Simulation summary

ScTi₅N₆ (No. 12) | r²SCAN | net magnetic moment μ: 0.0 Bohr magnetons per atom
K₂BeF₄ (No. 62) | PBEsol | net magnetic moment μ: 0.0 Bohr magnetons per atom
CaMg₄Se₅ (No. 87) | r²SCAN | net magnetic moment μ: 0.0 Bohr magnetons per atom
InAl₃P₄ (No. 215) | r²SCANh | net magnetic moment μ: 0.0 Bohr magnetons per atom
TiFe₂₄Zn₇ (No. 8) | r²SCAN (remark: the magnetic order is undecided) | net magnetic moment μ: 2.0 Bohr magnetons per atom
SrMg₁₆Zn₁₅Te₃₂ (No. 111) | HSEsol | net magnetic moment μ: 0.0 Bohr magnetons per atom
Ba₃Ge₄Se (No. 62) | r²SCAN | net magnetic moment μ: 0.0 Bohr magnetons per atom
W3B2C2 (P-6m2) | r²SCAN | net magnetic moment μ: 0.0 Bohr magnetons per atom